DFT results

As2Cu2Pb (I-42d) / PET-OMAD-S (machine-learned potential) (remark: without LO-TO splitting) / highest zone-center phonon 251 cm-1